Calculated properties

Crystal, Space group, Case, Method, Remark, Result
GaF₃, -, "film, in (101̄0) orientation,, thickness of about 7 Å, with substitution of the outermost F by Cl", HSE06, -, theoretical smallest direct gap 5.840 eV
M-YTaO₄, -, "Pd atom occupying an Y lattice site, site fraction 1/4", r2SCAN, -, net spin moment of the cell 1 μB; largest spin moment on one atom 0.652 μB
BaC2, C2/c, "Y substituting for Ba, 1 in 8", optB88-vdW, doubtful: it includes the strain energy of another functional's geometry, substitution energy -0.44 eV
Ca₃Pt₇Al₂, C2/m, "neutral Ca vacancy (16-fold site), 36-atom host supercell, chemical potentials taken from the elemental phases", r2SCAN+SOC, doubtful: it includes the strain energy of another functional's geometry, formation energy 2.61 eV
BeCd₂HgTe₄, Pmm2, "neutral Hg antisite on the Te site (next to 2 Cd and 2 Hg), 32-atom host supercell, chemical potentials taken from the elemental phases", HSE06, doubtful: it includes the strain energy of another functional's geometry, formation energy 1.94 eV
ScPd₁₄Ag, P4/mmm, "neutral Sc antisite on the Pd site (site 3 of 5), 32-atom supercell", BEEF-vdW, -, density of states within about 0.4 eV of the Fermi level 1.035 states/eV per atom
Hf3Zr2TaN6, P3m1, "S substituting for N (site 5 of 6), 1 in 24", HSE06, doubtful: it includes the strain energy of another functional's geometry, substitution energy 2.55 eV
NiAgCu5, I4mm, "(100) surface, 3.9 Å film", HSE06, -, density of states within about 0.2 eV of the Fermi level 0.296 states/eV per atom; spin polarisation near the Fermi level -2.22 %; largest spin moment on one atom 1.020 μB